crystal, space group, system, functional, remark, result
Ti3SeO5, P31m, -, GFN1-xTB (tight binding), doubtful: it relaxed to a cell whose proportions differ from the given one's by over 8%; without LO-TO splitting, highest optical phonon frequency at Γ 529 1/cm
tetragonal HfIr2Ga, I4/mmm, -1.6% biaxial strain in the (001) plane, PET-OMat-S (machine-learned potential), -, volume 15.6 Å3/atom
SrCaAu2Zn, Imm2, -, HSE06 hybrid DFT, -, ΔHf -0.59 eV atom⁻¹
spinel MgSc2Se4, Fd-3m, -, MACE-MPA-0 (machine-learned potential), -, ΔHf -1.59 eV atom⁻¹